Calculated properties

tetragonal CaRu<sub>2</sub>BGe<sub>2</sub> [P4/mmm], neutral Ca on the Ru site, supercell size: 24 atoms by WC → DOS near E<sub>F</sub> (about ±0.4 eV) 0.326 states/eV per atom
monoclinic AcMnOTe<sub>2</sub> [C2/m] by HSE06 (remark: not the ground state) → maximum atom-resolved spin moment 4.337 μB